When rhombohedral lanthanum aluminum oxide (No. 167) (uniaxial strain ∥ [1-100]: +2.4%) is calculated with DFT (LDA) (remark: without LO-TO splitting), the highest optical phonon frequency at Γ is 761 1/cm.
When tetragonal AuLiSb (No. 129) is calculated with DFT-r2SCAN, the volume per atom is 22.4 Å³ per atom.